Mn$_{3}$PtN antiperovskite, on the lattice of Mn3CuN by r2SCAN+rVV10 → density of states within about 0.2 eV of the Fermi level 0.410 states/eV per atom, spin polarisation near the Fermi level -18.30 %, largest spin moment on one atom 3.305 μB
YSc2AlN4 [R3m] by DFT (r2SCAN) → calculated band gap 0.6 eV